1. B3N2P (space group C222), external pressure of 6 GPa: GGA-PBEsol (remark: without LO-TO splitting) highest Γ-point phonon frequency 1107 cm-1
2. AuPSe4 (space group P-1): rVV10 CBM effective mass 0.52 mₑ
3. Ba3PbSn2O9 (space group P-3m1): mBEEF calculated electronic band gap 0.24 eV
4. Zr3CuPtNiAl3 (space group P-6): GGA-PBEsol C44 98.16 GPa, polycrystalline Poisson's ratio ν (Hill average) 0.302, longitudinal sound velocity vl (polycrystalline) 5.622 km s⁻¹, transverse acoustic velocity vT in polycrystalline form 2.996 km s⁻¹, elastic Debye temperature θD 392.2 K
5. V2SiMoC4 (space group P3m1), -1.5% equibiaxial strain in (0001): GGA-PBEsol cell volume per atom 11.1 Å³ per atom
6. Sc2InN3 (space group P-3m1), -2.4% equibiaxial strain in (0001): r²SCAN calculated electronic band gap 1.21 eV
7. BeZn2S2Se (space group I-4m2): SOGGA compression modulus 81 GPa
8. KAlSbH (space group R3m): PET-OMat-S (machine-learned potential) formation enthalpy -0.34 eV atom⁻¹